Computed values

formula & space group & method & result \\
\hline
KSnAs & R3m & HSEsol & magnetic moment 0.00 μ_B/atom \\
Ga2AlTe3 & C2/m & r2SCAN+rVV10 & ΔH_f -0.43 eV/atom \\
Sc3NiAl3Si2 & P-62m & DFT (PBE) & ΔH_f -0.74 eV/atom \\
Os2Be & Pnma & r2SCAN meta-GGA & ΔH_f 0.15 eV/atom \\
Rb2CeF6 & Cmcm & r2SCAN+U & density ρ 4.52 g/cm3; ΔE vs. competing phases -26 meV/atom \\
YZnGa & P-6m2 & r2SCAN meta-GGA & atomic volume 19.9 Å³ per atom \\
barium hexafluoropalladate (BaPdF6) & R-3 & r2SCAN meta-GGA & magnetic moment 0.00 μ_B/atom \\
BaCaMgAs2 & Cmc21 & r2SCAN+rVV10 & magnetic moment 0.00 μ_B/atom \\